{"compound": "FeAuPdMn", "space_group": "I-4m2", "method": "PET-OMat-S (machine-learned potential)", "minimum optical phonon frequency ω_min at the Γ point (imaginary modes negative) [cm⁻¹]": 89.77}
{"compound": "AgAl2S4", "space_group": "No. 111", "method": "HSE", "minimum optical phonon frequency ω_min at the Γ point (imaginary modes negative) [cm⁻¹]": 67.03}
{"compound": "BaCu2S2", "space_group": "I4/mmm", "system": "+1.5% uniaxial strain along [110]", "method": "PET-MAD-S 1.6 (machine-learned potential)", "minimum optical phonon frequency ω_min at the Γ point (imaginary modes negative) [cm⁻¹]": 71.69}
{"compound": "Ca2Ni3", "space_group": "No. 164", "method": "r²SCAN", "minimum optical phonon frequency ω_min at the Γ point (imaginary modes negative) [cm⁻¹]": 82.17}
{"compound": "BaMnSb2", "space_group": "P4/nmm", "method": "PET-OMat-S (machine-learned potential)", "minimum optical phonon frequency ω_min at the Γ point (imaginary modes negative) [cm⁻¹]": -99.64}
{"compound": "Cr5Ni", "space_group": "No. 65", "method": "PET-OMat-S (machine-learned potential)", "minimum optical phonon frequency ω_min at the Γ point (imaginary modes negative) [cm⁻¹]": 105.2}
{"compound": "MgHg3Se4", "space_group": "No. 12", "method": "PET-MAD-S 1.6 (machine-learned potential)", "minimum optical phonon frequency ω_min at the Γ point (imaginary modes negative) [cm⁻¹]": -40.73}
{"compound": "YIn3AlN5", "space_group": "No. 160", "method": "SevenNet-0 (machine-learned potential)", "minimum optical phonon frequency ω_min at the Γ point (imaginary modes negative) [cm⁻¹]": 45.29}
{"compound": "TaF3Br", "space_group": "No. 12", "method": "HSE06+D3(BJ)", "minimum optical phonon frequency ω_min at the Γ point (imaginary modes negative) [cm⁻¹]": 40.50}
{"compound": "Ga5NSb4", "space_group": "Imm2", "method": "PET-OMat-S (machine-learned potential)", "minimum optical phonon frequency ω_min at the Γ point (imaginary modes negative) [cm⁻¹]": -93.91}
{"compound": "Ag2CuPTe4", "space_group": "No. 82", "method": "PET-MAD-S 1.6 (machine-learned potential)", "minimum optical phonon frequency ω_min at the Γ point (imaginary modes negative) [cm⁻¹]": 27.71}
{"compound": "KAgCl3", "space_group": "C2/c", "method": "GGA-PBEsol", "minimum optical phonon frequency ω_min at the Γ point (imaginary modes negative) [cm⁻¹]": 42.66, "refractive index at 589 nm": 1.416, "imaginary refractive index (589 nm)": 0.680, "refractive index at 193 nm": 2.027, "imaginary refractive index (193 nm)": 0.454}
{"compound": "Ag2Ge3", "space_group": "No. 194", "method": "PET-OMAD-S (machine-learned potential)", "minimum optical phonon frequency ω_min at the Γ point (imaginary modes negative) [cm⁻¹]": 16.77}
{"compound": "Mo5WRu4", "space_group": "No. 123", "method": "PET-OMat-S (machine-learned potential)", "minimum optical phonon frequency ω_min at the Γ point (imaginary modes negative) [cm⁻¹]": -53.41}
{"compound": "ScWN3", "space_group": "No. 12", "method": "MACE-MPA-0 (machine-learned potential)", "remark": "doubtful: it relaxed to a cell whose proportions differ from the given one's by over 8%", "minimum optical phonon frequency ω_min at the Γ point (imaginary modes negative) [cm⁻¹]": 62.41}
{"compound": "Ni9InSn2", "space_group": "No. 123", "method": "PET-OMat-S (machine-learned potential)", "minimum optical phonon frequency ω_min at the Γ point (imaginary modes negative) [cm⁻¹]": 84.64}